Nb₂RuPt₆ in C2/m | r2SCAN | n(Nb 4d) per atom summed over filled states: 4.1 | niobium 4d band centre (filled states only, Fermi level at zero): -3.46 eV | n(Ru 4d) per atom summed over filled states: 7.3 | ruthenium 4d band centre (filled states only, Fermi level at zero): -2.77 eV | n(Pt 5d) per atom summed over filled states: 8.9 | platinum 5d band centre (filled states only, Fermi level at zero): -3.79 eV
LiPb2Br4Cl in C2/m | r²SCAN+rVV10 | calculated smallest direct band-gap energy Eg,dir: 3.44 eV | calculated band gap in the presence of spin-orbit coupling: 2.62 eV
Ba₂Mg₃AgGe₄ in P4̄m2 | r2SCAN | mass density: 5.09 g/cm^3
La₅CrPb₃ in P6̄2m | r2SCAN | ΔEf: -0.53 eV per atom